Computed values

Calculations on TiMoGe (Pnma) with r2SCAN meta-GGA yield a ρλ figure of merit along the worst transport axis of 22.8 ×10⁻¹⁶ Ω m².